Tb₃Ru₄Si₁₂ (Cmce) by r2SCAN → ħω_p 1.84 eV, Fermi velocity v_F (rms) 3.18 ×10⁵ m/s, λ × ρ_0 49.8 ×10⁻¹⁶ Ω m², plasma frequency along the direction where it is lowest 1.78 eV, Drude plasma energy (maximum over directions) 1.88 eV, ρ_0λ along the best axis 47.9 ×10⁻¹⁶ Ω m²
K2TiW3O12 (R-3m) by r2SCAN → principal component of the electric field gradient at the potassium site 0.056 ×10²¹ V/m², K-site field-gradient asymmetry parameter 0.00, K NQCC (absolute value) 0.082 MHz, highest K NQR frequency 0.041 MHz, principal component of the electric field gradient at the titanium site -0.65 ×10²¹ V/m², Ti-site field-gradient asymmetry parameter 0.00
LaPt₂Sb₂ (P2₁/m) by r2SCAN → closest Pt–Sb contact distance 2.62 Å, closest La–Pt contact distance 3.10 Å
KAmAsS4 (P21/m) by r2SCAN+rVV10 → m_e* along b 0.79 m_e, m_e* at 7° from a 1.6 m_e, electron mass 7° off the ab-plane normal 7.6 m_e